DFT results

When an Au atom occupying a Si lattice site (Au_Si) in 4H-silicon carbide (space group No. 186) (4H polytype, hexagonal (h) Si site, neutral, 3 unpaired electrons, averaged over directions) is calculated with r²SCAN + T-matrix and Boltzmann transport (remark: this method missed its lab check; leaves out scattering by the defect's spin or reorientation), the concentration of defects at which the phonon thermal conductivity at 300 K falls by 10% is 2e+18 cm^-3 and the concentration of defects at which the phonon thermal conductivity at 300 K falls by 50% is 3.7e+19 cm^-3.